Calculated properties

| Compound | Symmetry | Functional | Onset of direct absorption at 1 per μm [eV] | Calculated onset above band gap [eV] | Onset of direct absorption at 10 per μm [eV] | Direct absorption at 589 nm [per μm] | Efficiency of an ideal solar cell 0.5 μm thick by direct absorption [%] |
|---|---|---|---|---|---|---|---|
| C9H13NO4 | Cc | r2SCAN+rVV10 shifted to the HSE06 gap | 4.57 | 0.25 | 4.59 | 0.00 | 0.0 |
| LiPbMoF6 | P-31c | r2SCAN+U shifted to the HSE06 gap | 4.03 | 0.21 | 6.04 | 0.00 | 0.0 |
| NaLiMgSe₂ | #156 | r2SCAN shifted to the HSE06 gap | 3.29 | 0.19 | 4.66 | 0.00 | 2.4 |
| Na₂Ni₃Cl₈ | #166 | r2SCAN+U shifted to the HSE06 gap | 4.63 | 0.33 | 4.81 | 0.00 | 0.0 |